Q: What does DFT-LDA give for a neutral Si vacancy (5-fold site) in Sr2Pt4NiSi3 (P-4m2) (30-atom cell, from the pure elements) (remark: doubtful: it includes the strain energy of another functional's geometry)?
A: The formation energy is 2.29 eV.

Q: What does HSE06 hybrid DFT give for a Pd-for-Si substitution (Pd(Si)) in zircon-type hafnium silicate (on 1 of 8 sublattice sites)?
A: The lattice constant a is 6.596 Å, the lattice constant c is 6.063 Å, the mean distance from the doped site to its 4 nearest neighbours is 1.857 Å and the change in volume per atom is 1.884 %.

Q: What does r2SCAN meta-GGA give for a neutral Cr vacancy in Cr3Co (Pm-3n) (32-atom cell) (remark: doubtful)?
A: The density of states within about 0.4 eV of the Fermi level is 0.985 states/eV per atom, the spin polarisation near the Fermi level is 0.46 %, the net spin moment of the cell is 7.291 μB and the largest spin moment on one atom is 2.525 μB.

Q: What does PET-OMAD-S (machine-learned potential) give for Ca₂In₂Bi₃ (C2/m) (remark: doubtful: it relaxed to a cell whose proportions differ from the given one's by over 8%)?
A: The volume is 32.3 Å³/atom.

Task: estimate the HSE06 hybrid DFT result for a (110)-cut slab of Cs₂NaScH₆ (t ≈ 9 Å, outermost H atoms replaced with Br).
Answer: electron affinity 3.08 eV

Task: estimate the MACE-MPA-0 (machine-learned potential) result for a neutral Ta antisite on the Ni site (Ta(Ni)) (12-fold site) in TaNi₇As₂ (I4/mmm) (50-atom cell, μi = μi(pure element)).
Answer: formation energy 1.38 eV

Q: What does r2SCAN meta-GGA give for LaCN₂Cl (P2₁/m)?
A: The bulk modulus is 83 GPa.

Q: What does DFT (PBEsol) give for the (100) SrAu₂Al₂ surface (P4/nmm) (4.4 Å thick film)?
A: The surface energy is 0.98 J/m2.

Q: What does BEEF-vdW give for a Ti-for-Ta substitution (Ti(Ta)) (site 1 of 2) in Ta₃V₂CN₄ (P6̄m2) (on 1 of 12 sublattice sites)?
A: The density of states within about 0.4 eV of the Fermi level is 0.468 states/eV per atom.

Q: What does DFT-LDA give for Y₄HfN₅ (I4/m)?
A: The density of states within about 0.2 eV of the Fermi level is 0.140 states/eV per atom.

Task: estimate the DFT-LDA result for the (112̄0) ZnInPS surface (R3m) (8.0 Å thick film).
Answer: theoretical band gap 1.60 eV

Task: estimate the r2SCAN+D3(BJ)-ATM result for the (100) Cd₂OSe surface (Cmc2₁) (5.6 Å thick film).
Answer: electron affinity 4.35 eV